In experiments on Sc2Te3 (hexagonal), the density is 5.29 g/cm³ (298 K). In experiments on Sc2Te3 (phase not stated), the cohesive energy is 4.38 eV per atom (heats of formation). Sc2Te3 (R-3, no. 148) was studied in r2SCAN+rVV10, where its density equals 5.24 g/cm³ and its cohesion energy equals 4.63 eV/atom.

Within r2SCAN, the (100) surface of MgBe(SeO4)2 (P-4) is found to have a γ_surf of 0.48 J m-2.

Within r2SCAN+rVV10, AgSbSe (P2_1/c, no. 14) is found to have a net magnetization of 0.00 μB/atom.

Within PBEsol+DMFT at 600 K with a fixed double counting, Co21Sn2B6 (Fm-3m, no. 225) (double counting: fixed, bands: pbesol, kelvin: 600) is found to have a magnetic-ion share of the DMFT DOS at the gap edge where that share is smaller (0 if gapless or if a wide band sets the gap) of 0.00 %.

Within r2SCAN, ReFe4 (Fmmm, no. 69) is found to have a maximum on-site magnetic moment of 2.85 μB, a μ0M of 0.00 T, a magnitude of the spin polarization at the Fermi level of 0.00 % and a magnetic energy difference ΔE = E_other − EFM (lowest-energy other order) of -6 meV per magnetic atom.

Within r2SCAN, BeMnS2 (R3m, no. 160) is found to have a G of 34 GPa and a tensile modulus of 88 GPa.

Within r2SCAN, K2CrMnH7 (Pca2_1, no. 29) is found to have a density of 2.07 g/cm³, a formation energy ΔEcp relative to the most competing phases of 24 meV/atom and a cohesion energy of 2.43 eV/atom.

Within r2SCAN+rVV10, InAlSe2S (P6_1, no. 169) is found to have an enthalpy of formation of -0.92 eV/atom.